## AlGa$_{2}$AsSb$_{2}$ (P3m1), (11$\bar{2}$0) facet, slab thickness = 6.4 Å
PBE results
E$_{vac}$ − E$_{CBM}$: 4.5 eV